Simulation summary

Q: What does PBEsol give for Al3Ti5C in P6_3/mcm?
A: The mean atomic volume is 14.9 Å³/atom.

Task: estimate the HSE06+D3 result for In2Te in P-3m1.
Answer: net magnetic moment μ 0.00 Bohr magnetons per atom

Q: What does the Bethe-Salpeter equation (on r2SCAN's bands) give for carlfriesite (CaTe3O8)?
A: The Eb^BSE (lowest singlet exciton) is 0.521 eV, the singlet–triplet exchange splitting of the lowest exciton is 228.9 meV, the first bright exciton's oscillator strength in its most strongly absorbed polarisation is 3.8 per nm³, the first bright exciton's total oscillator strength is 1.28 per nm³, the energy spacing from the lowest singlet exciton (S1) to the first nondark one is 134 meV and the energy offset ΔE of the lowest optically bright exciton from the lowest singlet state is 219 meV.

Q: What does r2SCAN give for a (0001)-oriented surface of Al5Ca5Sb in P-6m2?
A: The surface energy σ is 0.48 J/m².

Q: What does BSE on r2SCAN give for NaH3Se2O6 in P2_1/c?
A: The O K-edge linear dichroism is 7.43 Mb and the BSE depth of the lowest-energy O K-edge XAS peak below the CBM is 3.6 eV.

Q: What does r2SCAN give for zircon-type VScO4?
A: The mean sound velocity (Debye average) is 3.87 km s⁻¹, the longitudinal sound velocity along the fastest direction is 9.15 km s⁻¹, the speed of the slowest acoustic mode in its slowest direction is 2.64 km s⁻¹, the characteristic acoustic impedance of the polycrystalline material is 29.3 MRayl and the amorphous limit of the lattice thermal conductivity at 300 K from the Cahill model is 1.24 W/m·K.

Task: estimate the r2SCAN result for a (11-23)-oriented surface of tistarite (Ti2O3).
Answer: surface energy σ 1.57 J/m²

Task: estimate the Boltzmann equation in r2SCAN result for Ca2Li2Si5O13 in P-1.
Answer: proportion of κL due to wave-like phonon tunnelling at 300 K (Boltzmann equation, r2SCAN) 38.00 %, ratio of maximum to minimum directional lattice thermal conductivity at 300 K from the Boltzmann transport equation with the r2SCAN functional 1.51, r2SCAN BTE phonon thermal conductivity κph in the direction of poorest heat conduction at 300 K 1.65 W/m·K, mean ratio of phonon line width to phonon frequency at 300 K (DFT-BTE, r2SCAN) 3.80 % and lattice thermal conductivity (κxx + κyy + κzz)/3 at 300 K in r2SCAN 2.12 W/m·K

Task: estimate the r2SCAN result for Pd2NiCa2 in Immm.
Answer: rigidity modulus 31 GPa and E-modulus 83 GPa

Task: estimate the r2SCAN result for AlRb2H2F3 in Cmmm.
Answer: ΔEf -2.22 eV atom⁻¹

Task: estimate the r2SCAN result for a (001)-oriented surface of Ga3K2 in I4/mmm (remark: may be polar).
Answer: surface energy σ 0.42 J/m²

Q: What does r2SCAN give for Zr4NiZn in I422?
A: The ΔEf is -0.22 eV atom⁻¹.

Task: estimate the r2SCAN result for a (111)-oriented surface of Os3Re in Pm-3m.
Answer: surface energy σ 2.78 J/m²

Task: estimate the r2SCAN result for AlLiRb2F6 in Fm-3m.
Answer: mean atomic volume 13.2 Å³/atom

Q: What does r2SCANh give for HgCaSi2P4 in I-4?
A: The high-frequency dielectric constant is 10.04, the lowest zone-center optical phonon frequency is 50 cm-1 and the highest Γ-point phonon frequency including LO–TO splitting is 527 cm-1.

Task: estimate the r2SCAN+rVV10 result for PdLi2O2 in Immm.
Answer: largest eigenvalue of κ_lat (r2SCAN, phonon BTE, T = 300 K) 40.34 W/m·K